Calculated properties

## CoIrScSi (F-43m)
r2SCAN+rVV10 results
DOS near EF (about ±0.2 eV): 0.262 states/eV per atom
Fermi-surface average of vF: 5.307 10⁵ m/s
spin polarization ratio near the Fermi energy: 94.79 %
maximum atom-resolved spin moment: 1.245 μ_B

## Mn5Ru (P-62m)
LDA (VWN) results
DOS near EF (about ±0.2 eV): 1.260 states/eV per atom

## Al4V5 (I4/mmm), biaxially strained by +1% in the (110) plane
MVS results
DOS near EF (about ±0.2 eV): 0.544 states/eV per atom

## RuSe4 (C2/m)
OFR2 results
DOS near EF (about ±0.2 eV): 0.312 states/eV per atom